Calculated properties

Formula & Space group & Case & Method & Workfunction [eV] \\
\hline
ScV2Ga4 & I4/mmm & (101) surface & r2SCAN meta-GGA & 4.63 \\
L21 AlNbCo2 & - & (211) surface & r2SCAN meta-GGA & 3.91 \\